Computed values

Zr4Se4Te3S, ultrathin sheet
functional: MACE-MPA-0 (machine-learned potential)
remark: doubtful: the cell and its end members may not have kept one structure
enthalpy of mixing from the two-dimensional end members ZrSeTe and ZrSeS of the same structure type: 6.678 meV per atom

NbCr2 (P6_3/mmc)
functional: DFT-r2SCAN
formation energy: 0.17 eV/atom
expt.: NbCr2 (Fd-3m): formation enthalpy = -20.9 kJ/mol

Sn2GeSi5 (Cm)
functional: DFT-PBEsol
a: 8.072 angstrom
lattice parameter b: 8.131 angstrom
c-axis lattice parameter: 5.738 angstrom
angle between the a and c axes of the conventional cell: 90.22 °

Hf2Ta3NbC6 (Pm), B substituting for C (site 2 of 6), 1 in 12
functional: DFT-r2SCAN
N(E) within ~0.4 eV of EF: 0.260 states/eV per atom